DFT results

The initial uptake of MoCl5 after the inhibitor (dimethylamino)trimethylsilane (100 Pa; a layer with a one-molecule gap in each cell wherever it stays, which leaves NiSi(010) with none) on bare NiSi(010), in the setting Pnma, whose b is the shortest axis versus amorphous SiO2 with 4.1 OH per nm² (precursor partial pressure 10 Pa) was studied in transition-state theory on rev-vdW-DF2//r²SCAN+rVV10 (no better than guessing on published processes) (remark: this method missed its lab check on sticking probabilities; first steps on ideal surfaces, not a film's selectivity; one patch of a glass that a learned potential made; the slab has a lower form; this approach missed its lab check on selectivity; uptake on NiSi(010) may be too high), where its log10 of the uptake rate on NiSi(010) over that on SiO2 (250 °C) equals 8.4.